Computed values

Within r2SCAN-D4//ωB97X-D3(BJ), gaseous TiCpH⁻ (quartet, anion of: (cyclopentadienyl)hydridotitanium) (remark: the doublet is spin-contaminated, so the true gap may differ much; a ground state's spin is unsure; more diffuse functions might bind the anion more) is found to have an electronic energy of the doublet relative to the quartet of 0.28 eV.
Within PBEsol (partly with r2SCAN force constants) + T-matrix, the point defect La_Al in α-Al2O3 in #167 (neutral charge state, relaxed off-site La configuration) (remark: not checked against measurements) is found to have a phonon frequency at the scattering resonance of 3.4 THz.
Within ωB97M-V/SMD//B3LYP-D4, the aqueous oxidation of the Si-H bond of Si(SiH3)(CH3)(OH)-H (a cluster model of silicon with carbon) by peracetic acid (microsolvated by 3 additional H2O, c(etchant) = 1 mol/L, oxidation in multiple steps) (remark: this method missed its lab check; the change with temperature is unreliable; a lower path may exist) is found to have an activation free energy at 80 °C (largest rise from the reactants or any earlier minimum) of 130.3 kJ/mol and a log10 of the pseudo-first-order Eyring rate constant per bond in s⁻¹ at 80 °C and 1 mol/L etchant of -6.4.
a 6-atom Rh cluster on θ-TaN(0001) with a full layer of NH in the sites of the next N (putative global minimum, unreacted with the surface) was studied in r2SCAN+rVV10 (remark: this method missed its lab check; a lower flat form between the capping groups may have been missed; rests on an intact structure that is metastable against reacting with the surface; the program warned about an electronic state; the slab's magnetism may be an artefact; a cluster changed between flat and heaped in this method; an idealized termination; the flat form isn't level), where its cluster binding energy per atom vs. separated adatoms on the surface (positive = bound) equals 1.55 eV, its E_(N−1) + E_1 − E_N (adsorbed clusters and isolated adatom) equals 2.21 eV, its E_form per atom (vs. bulk metal) equals 2.42 eV, its binding energy per atom relative to free atoms (positive = bound) equals 3.36 eV, its energy to split into supported clusters of 4 and 2 atoms equals 3.88 eV and its energy to split into supported clusters of 3 and 3 atoms equals 4.21 eV.
Within transition-state theory on optB88-vdW//r2SCAN+rVV10, the reaction Ru(tmm)(CO)3 → C7H5O3Ru* + H* (by C-H scission; Ru(tmm)(CO)3 = tricarbonyl(trimethylenemethane)ruthenium) at a full inhibitor layer of pyridine (bound by pyridine → C5H4N* + ½ H2; 4.6 per nm²), less one molecule per cell, on clean Mo(110) surface (surface cell area 1.54 nm², p = 10 Pa) (remark: not checked against measurements; assumes that the H is carried off; the inhibitors move aside, over an unknown barrier; with estimated vibrations) is found to have a log10 of net reaction events per site per second at 150 °C, disregarding competing reactions of -7.3, a log10 of net reaction events per site per second at 250 °C, disregarding competing reactions of -6.5 and a log10 of net reaction events per site per second at 350 °C, disregarding competing reactions of -5.9.
Within PBEsol, the ruthenium vacancy on the Al/Ru-terminated (110) face of Ru2Al3 in the Os2Al3 structure (ideal bulk termination) (remark: not checked against measurements; this ideal face wouldn't be stable in equilibrium; uses lower magnetic states in which it wasn't relaxed) is found to have an effective formation energy at 300 °C relative to the stoichiometric bulk crystal of 0.43 eV.
the gas-phase dissociation GeMe2Cl⁺ → GeMe2 + Cl⁺ was studied in ωB97M-V//ωB97X-D3(BJ) (remark: not checked against measurements; a structure keeps a stray imaginary mode), where its 0 K dissociation energy equals 9.20 eV.
the gas-phase DEA reaction InI3 + e⁻ → InI2⁻ + I was studied in r2SCAN-D4//ωB97X-D3(BJ) (remark: not checked against measurements), where its reaction threshold energy from thermochemistry at 0 K equals -0.68 eV.
Within r2SCAN, the P_Si-V_O complex in α-quartz SiO2 in #154 (net spin moment: 0 μB for charge +1, 1 μB for charge 0, metastable defect configuration for charge 0) (remark: such energies were too low in their lab check) is found to have a vertical electron photoionization energy of the defect in charge state 0 of 4.09 eV and a vertical emission energy for radiative hole capture at charge state 0 of 2.52 eV.
The point defect Rh_i in baddeleyite-type HfO2 (M_tot = 1 μ_B at q = +2, M_tot = 0 μ_B at q = +1) was studied in HISS (remark: the host also self-traps holes; such barriers missed their lab check, and real ones can be far lower), where its Marcus-theory energy barrier to hole capture, initial charge +1 equals 0.85 eV.
cyclo[C(CHCH3)CHCHCHCH] adsorbed on Ir(111) precovered with 5.8 O per nm² (A = 1.03 nm²) was studied in rev-vdW-DF2, where its net Bader charge of the adsorbate equals 0.00 e, its adsorbate-induced work function change equals -1.23 eV and its largest harmonic frequency of the adsorbed species equals 3107 1/cm.
The etch step (*Si)2(*SiF)SiF + HF(g) → (*Si)(*SiF)SiF2 + *SiH (HF breaking the Si-Si back bond; biaxially strained by -2%) on Si(100)(2×1) with two F atoms per dimer (one on each Si) (in-plane cell area of 1.14 nm²) was studied in rev-vdW-DF2//r2SCAN+rVV10 (remark: r2SCAN+rVV10 missed its lab check on barriers), where its activation energy from the adsorbed state equals 1.50 eV, its E(TS) − E(separated reactants) equals 1.16 eV, its reverse barrier equals 1.76 eV and its E_a,overall (largest value of later-state energy minus earlier-state energy) equals 1.50 eV.